Compound & Case & Method & Remark & Result \\
\hline
amorphous indium gallium zinc oxide with an atomic ratio of In:Ga:Zn = 1:3:2 & Zn atom (neighbours O at 1.94, 1.95 and 2.05 Å; H at 1.76 Å; nearest metal Zn at 2.62 Å; 1.76 Å from the defect) at an O vacancy holding two H (charge +2; as one H on metal and a hydroxyl; the missing O was bonded to 1 Ga and 3 Zn; nearest metals Zn at 1.8 Å, Zn at 1.9 Å, Ga at 2.2 Å, Zn at 2.9 Å and Ga at 3.3 Å) & DFT-r2SCAN & such values missed their lab check; a learned potential made the glass; the sign means little, as η is near 1 & QCC C_Q for Zn-67 -16.7 MHz; EFG asymmetry parameter η 0.90 \\
the aqueous cleavage of the Si-O bond of Si(CH3)(OH)2-OSiH3 (a cluster model of a low-k organosilicate) by H3PO4 & 2 further explicit waters, etchant at 1 mol/L, associative path & PBE0-D3(BJ)/SMD//B3LYP-D4 & this method missed its lab check & Gibbs free energy of activation ΔG‡ at 25 °C for the greatest climb from the reactants or any previously reached minimum 74.6 kJ/mol; log10 of the Eyring rate constant per bond (s⁻¹) at 25 °C and 1 M etchant -0.3 \\